Calculated properties

Sr₃Zn₄Ge₄ (strontium zinc germanide) (Immm); r2SCAN meta-GGA; plasma frequency 2.11 eV; rms Fermi velocity 4.26 ×10⁵ m/s; resistivity times mean free path 54.6 ×10⁻¹⁶ Ω m²; lowest plasma frequency 1.16 eV; highest plasma frequency 2.96 eV; resistivity times mean free path along best axis 30.5 ×10⁻¹⁶ Ω m²
BaPdZn₆ intermetallic (P4/mmm); r2SCAN meta-GGA; plasma frequency 5.08 eV; rms Fermi velocity 6.50 ×10⁵ m/s; resistivity times mean free path 13.4 ×10⁻¹⁶ Ω m²; lowest plasma frequency 3.96 eV; highest plasma frequency 5.56 eV; resistivity times mean free path along best axis 11.2 ×10⁻¹⁶ Ω m²
Ta2CSe2 (P-3m1); r2SCAN+rVV10; plasma frequency 3.26 eV; rms Fermi velocity 6.63 ×10⁵ m/s; resistivity times mean free path 31.9 ×10⁻¹⁶ Ω m²; lowest plasma frequency 0.71 eV; highest plasma frequency 3.97 eV; resistivity times mean free path along best axis 21.7 ×10⁻¹⁶ Ω m²
CaIr₂Si₂ (calcium iridium silicide) (I4/mmm); r2SCAN meta-GGA; plasma frequency 4.56 eV; rms Fermi velocity 7.24 ×10⁵ m/s; resistivity times mean free path 17.3 ×10⁻¹⁶ Ω m²; lowest plasma frequency 4.21 eV; highest plasma frequency 5.20 eV; resistivity times mean free path along best axis 13.9 ×10⁻¹⁶ Ω m²
Ca₃P (calcium phosphide) (Pnma); r2SCAN+rVV10; plasma frequency 1.07 eV; rms Fermi velocity 2.21 ×10⁵ m/s; resistivity times mean free path 101 ×10⁻¹⁶ Ω m²; lowest plasma frequency 0.71 eV; highest plasma frequency 1.41 eV; resistivity times mean free path along best axis 63.5 ×10⁻¹⁶ Ω m²
Pd₄InGe (palladium indium germanide) (Pnma); r2SCAN meta-GGA; plasma frequency 4.95 eV; rms Fermi velocity 6.57 ×10⁵ m/s; resistivity times mean free path 14.0 ×10⁻¹⁶ Ω m²; lowest plasma frequency 4.49 eV; highest plasma frequency 5.49 eV; resistivity times mean free path along best axis 10.9 ×10⁻¹⁶ Ω m²
HgVCl₃ (mercury vanadium chloride) (P-1); r2SCAN+U+rVV10; plasma frequency 2.35 eV; rms Fermi velocity 3.45 ×10⁵ m/s; resistivity times mean free path 54.0 ×10⁻¹⁶ Ω m²; lowest plasma frequency 0.31 eV; highest plasma frequency 4.01 eV; resistivity times mean free path along best axis 20.7 ×10⁻¹⁶ Ω m²
FeCo₅ intermetallic (Cmmm); r2SCAN meta-GGA; plasma frequency 7.02 eV; rms Fermi velocity 6.11 ×10⁵ m/s; resistivity times mean free path 7.70 ×10⁻¹⁶ Ω m²; lowest plasma frequency 6.82 eV; highest plasma frequency 7.13 eV; resistivity times mean free path along best axis 7.10 ×10⁻¹⁶ Ω m²